MACE-MPA-0 (machine-learned potential) run on YWN3 (space group C2/m) (remark: doubtful: it relaxed to a cell whose proportions differ from the given one's by over 8%) finished: compression modulus = 126 GPa
r2SCAN run on tetragonal TaRh2Al5 (space group I4/mmm) finished: compression modulus = 163 GPa